DFT results

Q: What does MGGAC give for Cs₂MoOCl₅ (I4mm, #107)?
A: The net magnetic moment is 0.1 μB/atom.